Calculated properties

Compound  Case  Functional  Remark  Result
substitutional F on the O site in amorphous Ga-Zn-O (Ga:Zn = 1:2)  charge -1, as a fluoride ion, with two electrons trapped near it, with F bonded to Ga at 1.86 Å, Zn at 2.09 Å  r²SCAN  a learned potential made the glass; in a larger cell the conduction band may take its electrons  highest harmonic wavenumber of the defect's atoms, with the host held 478 cm-1; Bader charge of that F -0.81 e
interstitial O in non-crystalline In-Zn oxide of metal ratio In:Zn = 5:1  charge -2, as an oxide ion, with O bonded to In at 2.06 Å, In at 2.10 Å, In at 2.18 Å, Zn at 2.48 Å  r²SCAN  a learned potential made the glass  highest harmonic wavenumber of the defect's atoms, with the host held 622 cm-1; Bader charge of that O -1.29 e
F_O in low-density a-InGaZnO4 (4.75 g/cm³)  charge -1, as a fluoride ion, with two electrons trapped near it, with F bonded to Zn at 2.02 Å, Zn at 2.20 Å, In at 2.31 Å  r²SCAN  a learned potential made the glass  highest harmonic wavenumber of the defect's atoms, with the host held 325 cm-1; Bader charge of that F -0.80 e
interstitial O in amorphous In-Ga-Zn oxide (In:Ga:Zn = 2:1:3)  charge -2, as an oxide ion, with O bonded to Zn at 1.94 Å, In at 2.16 Å, In at 2.18 Å, In at 2.45 Å  r²SCAN  a learned potential made the glass  highest harmonic wavenumber of the defect's atoms, with the host held 541 cm-1; Bader charge of that O -1.28 e
N on O's site in amorphous In-Ga-Zn oxide (In:Ga:Zn = 3:1:1)  charge -1, as a nitride ion, with N bonded to In at 2.12 Å, In at 2.20 Å, In at 2.27 Å, In at 2.31 Å, In at 2.49 Å  r²SCAN  a learned potential made the glass  highest harmonic wavenumber of the defect's atoms, with the host held 569 cm-1; Bader charge of that N -1.58 e
interstitial F in non-crystalline In-Zn oxide of metal ratio In:Zn = 2:1  charge -1, as a fluoride ion, with F bonded to Zn at 2.04 Å, In at 2.25 Å, Zn at 2.26 Å  r²SCAN  a learned potential made the glass  highest harmonic wavenumber of the defect's atoms, with the host held 333 cm-1; Bader charge of that F -0.80 e
interstitial Cl in non-crystalline In-Zn oxide of metal ratio In:Zn = 1:3  charge -1, as a chloride ion, with Cl bonded to Zn at 2.51 Å, Zn at 2.53 Å, In at 2.71 Å, Zn at 2.75 Å  r²SCAN  a learned potential made the glass  highest harmonic wavenumber of the defect's atoms, with the host held 278 cm-1; Bader charge of that Cl -0.68 e
F on O's site in amorphous In-Ga oxide (In:Ga = 1:5)  charge -1, as a fluoride ion, with two electrons trapped near it, with F bonded to Ga at 1.89 Å, Ga at 1.91 Å  r²SCAN  a learned potential made the glass  highest harmonic wavenumber of the defect's atoms, with the host held 516 cm-1; Bader charge of that F -0.80 e
substitutional Cl on the O site in amorphous In-Ga-O (In:Ga = 3:1)  charge +1, as a chloride ion, with Cl bonded to In at 2.49 Å, In at 2.50 Å, In at 2.50 Å, In at 2.66 Å  r²SCAN  a learned potential made the glass  highest harmonic wavenumber of the defect's atoms, with the host held 342 cm-1; Bader charge of that Cl -0.63 e
F on O's site in amorphous In-Ga-Zn oxide (In:Ga:Zn = 3:2:1)  charge -1, as a fluoride ion, with two electrons trapped near it, with F bonded to Ga at 2.18 Å, In at 2.26 Å, In at 2.30 Å  r²SCAN  a learned potential made the glass  highest harmonic wavenumber of the defect's atoms, with the host held 291 cm-1; Bader charge of that F -0.81 e
F_i defect in amorphous In-Ga-Zn oxide, cation ratio In:Ga:Zn = 2:2:1  charge -1, as a fluoride ion, with F bonded to In at 2.13 Å, In at 2.14 Å  r²SCAN  a learned potential made the glass  highest harmonic wavenumber of the defect's atoms, with the host held 438 cm-1; Bader charge of that F -0.80 e
N on O's site in amorphous In-Ga-Zn oxide (In:Ga:Zn = 1:1:2)  charge -1, as a nitride ion, with N bonded to Ga at 1.85 Å, Zn at 1.87 Å, Zn at 1.92 Å, Zn at 1.94 Å  r²SCAN  a learned potential made the glass  highest harmonic wavenumber of the defect's atoms, with the host held 694 cm-1; Bader charge of that N -1.56 e
N on O's site in amorphous In-Zn oxide (In:Zn = 1:1)  charge -1, as a nitride ion, with N bonded to Zn at 1.91 Å, Zn at 1.91 Å, Zn at 2.01 Å, In at 2.05 Å  r²SCAN  a learned potential made the glass; in a larger cell the conduction band may take its electrons  highest harmonic wavenumber of the defect's atoms, with the host held 671 cm-1; Bader charge of that N -1.48 e
O_i defect in amorphous In-Ga-Zn oxide, cation ratio In:Ga:Zn = 5:1:6  charge -2, as an oxide ion, with O bonded to Ga at 1.92 Å, Zn at 1.98 Å, In at 2.16 Å  r²SCAN  a learned potential made the glass  highest harmonic wavenumber of the defect's atoms, with the host held 541 cm-1; Bader charge of that O -1.30 e
O_i defect in amorphous In-Ga-Zn oxide, cation ratio In:Ga:Zn = 1:2:1  charge -2, as an oxide ion, with O bonded to Ga at 1.84 Å, Zn at 1.97 Å, In at 2.07 Å  r²SCAN  a learned potential made the glass  highest harmonic wavenumber of the defect's atoms, with the host held 698 cm-1; Bader charge of that O -1.30 e
one H2O molecule incorporated in a-In2O3 (intact or as two OH groups)  charge 0, as two hydroxyls, with O bonded to In at 2.16 Å, In at 2.29 Å, In at 2.31 Å, and O bonded to In at 2.12 Å, In at 2.24 Å, In at 2.63 Å  r²SCAN  a learned potential made the glass  highest harmonic wavenumber of the defect's atoms, with the host held 3442 cm-1; mean Bader charge of that O -1.30 e